## Nb$_{2}$MoReSe$_{8}$ [Pmm2, #25], neutral rhenium-on-niobium antisite (site 2 of 2), 24-atom host supercell
r2SCAN+SOC results
density of states within about 0.4 eV of the Fermi level: 0.330 states/eV per atom